{"compound": "clean (-111) face of HfO2 in the monoclinic phase", "system": "F atom (bonded to S; one of 5 alike) of intact adsorbed SF6, 0.76 nm⁻² coverage", "method": "r2SCAN on r2SCAN+rVV10 geometries", "remark": "less sure, as electrons probably drifted into a level that the hole pulls down", "Bader charge of F (with the core hole, counting its charge) [e]": 0.05, "adsorbate's gain of Bader electrons with the core hole (which overstates the charge transfer)": 0.26}
{"compound": "V_O–2F complex near the interface of a-HfO2 on a-In3GaZn2O8", "system": "z = 0.0 Å into amorphous HfO2, with z = 0 at interface 2", "method": "HSE06", "remark": "one site in one model", "net spin moment (charge state +2) [μB]": 0.00}
{"compound": "amorphous Al2O3 with 7.2 OH per 100 Å² of surface", "system": "methylsilane adsorbed, 1.11 nm² of surface per supercell", "method": "transition-state theory on rev-vdW-DF2//r2SCAN+rVV10", "remark": "not checked against measurements; includes a surface proton's move; one patch of a glass that a learned potential made; the slab has a lower form", "Arrhenius activation energy of molecular desorption (250 °C) [eV]": 0.32, "log10 of the rate constant of molecular desorption in s⁻¹ (150 °C)": 11.8, "log10 of the rate constant of molecular desorption in s⁻¹ (250 °C)": 12.5, "log10 of the rate constant of molecular desorption in s⁻¹ (350 °C)": 13.0}
{"compound": "Mo(110), with half a layer of O in threefold hollows (2×1)", "system": "N atom (in C2H6N; bonded to 2 C, and to 2 Mo of the surface) of reacted Ta(NMe2)5 (split into C8H24N4Ta (on Mo and O) and C2H6N (on Mo)), coverage 0.89 per nm²", "method": "PBEsol ΔSCF on r2SCAN+rVV10 geometries", "remark": "its lab check passed, but had no case like this; other products may be lower", "core-level N 1s binding energy (from the Fermi level, calibrated to one measured line) [eV]": 398.58}
{"compound": "rutile TiO2 supercell (8 formula units) with 2 In substituting for Ti and 2 F for O", "system": "lowest arrangement found, stress-free, space group Amm2, the ideal rutile cell's axes a ≤ b, single domain at 0 K and fixed strain", "method": "r2SCAN+rVV10 with PBEsol's Born charges and ε∞", "remark": "this method missed its lab check; undoped rutile TiO2 comes out much too soft", "lowest principal static permittivity": 19.7, "middle principal static permittivity": 39.1, "highest principal static permittivity": 101}
{"compound": "dissociative ionization of gas-phase MnH2 by electron impact to give MnH⁺ + H + 2e⁻", "method": "CCSD(T)//ωB97X-D3(BJ)", "remark": "not checked against measurements", "thermochemical threshold energy at 0 K [eV]": 10.04}
{"compound": "polar orthorhombic (Pca2_1) Hf0.5Zr0.5O2, La on 6.25% of cation sites, Sc on 6.25% of cation sites, compensating O vacancies on 3.12% of O sites", "system": "stress-free, single Hf14Zr14La2Sc2O62 special quasirandom structure, collective polarization reversal through the Pbcm intermediate with oxygen crossing the cation planes", "method": "r2SCAN+rVV10", "remark": "not checked against measurements; the polar phase is strongly distorted", "switching barrier [meV per formula unit]": 156.3, "energy of the reversed state relative to the start, with the dopants left in place [meV per formula unit]": 60.6, "spontaneous polarization (half the charge switched along c) [μC/cm²]": 71.6}
{"compound": "the reaction SiCl2F2* → SiCl2F* + F* on Si-terminated IrSi(011) (axes b < a < c)", "method": "r2SCAN+rVV10//rev-vdW-DF2", "remark": "not checked against measurements", "reaction energy (each species adsorbed separately) [eV]": -1.66}